DFT results

Calculations on SiHCl2 on Si-terminated MnP-type RhSi(011) (cell axes b < a < c) pre-covered with 20.2 Rh/nm² (in-plane cell area 1.58 nm²) with rev-vdW-DF2 yield a net charge of the adsorbed species by Bader analysis of 0.26 e, a ΔΦ (after minus before adsorption) of -0.01 eV and a maximum harmonic vibrational wavenumber of the adsorbate of 1553 1/cm.

With rev-vdW-DF2, we obtain for Pt(CH3)2(CO)2/PtSi(011) (b < a < c setting, Si-terminated) with 5.7 I/nm² preadsorbed (in-plane cell area 1.58 nm²) (remark: the surface itself rearranges) a net charge of the adsorbed species by Bader analysis of -0.04 e, a ΔΦ (after minus before adsorption) of 0.03 eV and a maximum harmonic vibrational wavenumber of the adsorbate of 3045 1/cm.